{"compound": "copper (111) (clean starting surface, added fluorine coverage 4.6 nm⁻²)", "system": "recoil ejection of Cu from the surface, surface-normal outward recoil, Er = 5.57 eV, Cu with 9 Cu-Cu / 1 Cu-F bonds to the surface, 1.45 Å below the topmost atom, lateral cell 0.66 nm², 0 K, one trajectory", "method": "r2SCAN molecular dynamics", "remark": "may be off, as the trajectory didn't conserve energy well", "restoring force on the copper atom at t = 126.94 fs [eV/Å]": 0.64, "restoring force on the copper atom at t = 162.9 fs [eV/Å]": 0.26}